DFT results

AgAuBaS2 (space group Cmme, No. 67) was studied in r²SCAN, where its volume equals 23.4 Å³/atom.

Au3Bi2In (space group Cmcm, No. 63) was studied in r2SCAN+rVV10, where its volume equals 24.2 Å³/atom.